| Crystal | Case | Method | Remark | Result |
|---|---|---|---|---|
| pristine InP(110) | surface In atom (bonded to 3 P, and to I of the adsorbate; 0.2 Å below the adsorbate-free surface's top heavy atom; one of 2 alike) beside reacted SiH2I2 (split into H2ISi (on In and P) and I (on In)), θ = 0.68 nm⁻² | r²SCAN ΔSCF on r²SCAN+rVV10 geometries | its lab check passed, but had no case like this; other products may be lower | In 3d5/2 chemical shift referenced to the substrate's own In 3d5/2 line 0.13 eV; ΔBE_initial(In 3d5/2) vs. substrate peak -0.09 eV; final-state relaxation term in BE(In 3d5/2) − BE(substrate In 3d5/2) 0.22 eV |
| fluorinated bixbyite In2O3(111), with 3.4 bridging F per nm² | surface In atom (bonded to 4 O, and to 2 F of the adsorbate; 1.1 Å below the adsorbate-free surface's top heavy atom; one of 2 alike) beside reacted MoF6 (split into F5MoO (with O from the slab, on In) and F (on In)), coverage 0.56 per nm² | r²SCAN ΔSCF on r²SCAN+rVV10 geometries | its lab check passed, but had no case like this; other products may be lower | In 3d5/2 chemical shift referenced to the substrate's own In 3d5/2 line 0.42 eV; ΔBE_initial(In 3d5/2) vs. substrate peak 0.21 eV; final-state relaxation term in BE(In 3d5/2) − BE(substrate In 3d5/2) 0.21 eV |
| a-InGaZnO4 (6.9 OH/nm²) | surface In atom (bonded to 4 O, and to O of the adsorbate; 0.7 Å below the adsorbate-free surface's top heavy atom) beside the adsorbed product of the step O-In(acac)2* + H2O → O-In(OH)(acac)* + Hacac (earlier: In(acac)3 binds at O-H and loses acac as Hacac), θ = 0.86 nm⁻² | HSE06 ΔSCF on r²SCAN+rVV10 geometries | its lab check passed, but had no case like this; one small patch, and a learned potential made the glass; the surface is metastable, as it has a lower form; the product may have lower forms | In 3d5/2 chemical shift referenced to the substrate's own In 3d5/2 line 0.05 eV |
| hydroxylated monoclinic HfO2(-111), with 2.3 terminal OH, 2.3 bridging OH and 2.3 H2O per nm² | In atom (in C2H6In; bonded to 2 C, and to 2 O of the surface) of the adsorbed product of the step O-H* + InMe3 → O-InMe2* + CH4, coverage 0.76 per nm² | HSE06 ΔSCF on r²SCAN+rVV10 geometries | not checked against measurements; the product may have lower forms | In 3d5/2 core-level shift vs. In bonded to 3 C in gas-phase TMIn -1.02 eV |
| Ge(100)-2×1 surface saturated with H–Ge–Ge–OH dimers, all oriented the same way within a row | In atom (in C2H6In; bonded to 2 C, and to 2 O of the surface) of the adsorbed product of the step O-H* + InMe3 → O-InMe2* + CH4, θ = 0.78 nm⁻² | HSE06 ΔSCF on r²SCAN+rVV10 geometries | not checked against measurements; the product may have lower forms | In 3d5/2 core-level shift vs. In bonded to 3 C in gas-phase TMIn -1.30 eV |